First-principles data

the reaction SiF3I* → SiF2I* + F* on Si-terminated TaSi2(10-12) by r2SCAN+rVV10//rev-vdW-DF2 (remark: not checked against measurements) -> energy change of the surface reaction, each species adsorbed on its own -0.51 eV